Simulation summary

monoclinic Ni$_{4}$ZnO$_{5}$ in C2/m, #12 / DFT-r2SCAN / net moment 0.00 μB per atom
orthorhombic lanthanum titanium trioxide in Pnma, #62, +1.5% biaxial strain in the (001) plane / DFT-PBEsol / longest distance from O to its first shell of neighbours 2.016 Å / strain normal to the (001) plane -1.542 %
trigonal Al$_{3}$SbAs$_{2}$ in P3m1, #156, -4.5% biaxial strain in the (0001) plane / DFT (LDA) / volume 22.7 Å³ per atom
hexagonal manganese sulfide (MnS) in P6$_{3}$/mmc, #194, on the lattice of MnSe / DFT-PBEsol / density of states within about 0.2 eV of the Fermi level 0.610 states/eV per atom / mean Fermi velocity 4.020 10⁵ m/s / spin polarisation near the Fermi level 26.25 % / largest spin moment on one atom 3.792 μB [experiment: unstrained MnS (α, Fm-3m): ordered moment 5 μB (for Mn, low temperature, neutron diffraction)]
CdSn5O6 in Cm, +1.5% uniaxial strain along [100] / PBE+D3(BJ) / volume 17.5 Å³ per atom
orthorhombic ZrTiSi$_{2}$ in Pmn2$_{1}$, #31 / TPSS / density of states within about 0.2 eV of the Fermi level 0.288 states/eV per atom
CsW3Cl9 in P-3 / DFT-r2SCAN / volume 26.7 Å³ per atom
monoclinic Cd$_{6}$S$_{2}$SeTe$_{3}$ in Cm, #8 / SevenNet-0 (machine-learned potential) / volume 31.6 Å³ per atom
Cd4SSeTe2 in R3m, #160 / DFT-PBE / energy of formation -0.51 eV per atom
cubic NaLaHf$_{2}$O$_{6}$ in Fm$\bar{3}$m, #225 / DFT (LDA) / energy of formation -3.45 eV per atom
Mg3ZnGe2Si2N8 in P1 / HSE06@PBE / calculated band gap 4.60 eV
trigonal WPtS$_{3}$Te in P3m1, #156 / DFT (LDA) / density of states within about 0.2 eV of the Fermi level 0.535 states/eV per atom
monoclinic hafnium oxide, -3% biaxial strain in the (001) plane / DFT-PBEsol / calculated band gap 4.25 eV [experiment: unstrained HfO2 (monoclinic, P21/c): band gap 5.8 eV]
Pb2Si4C3Ge3 in P3m1 / PET-OMat-S (machine-learned potential) (remark: doubtful: it includes the strain energy of another functional's geometry) / energy of formation 0.55 eV per atom
tetragonal RuFe$_{2}$Ni in P4/mmm, #123 / SevenNet-0 (machine-learned potential) / volume 12.5 Å³ per atom
w-boron nitride, +3% uniaxial strain along [11-20], other dimensions held / non-SCC DFTB (tight binding) / calculated band gap 8.10 eV [experiment: unstrained BN (hexagonal, P63/mmc): band gap 6.4 eV (approximate)]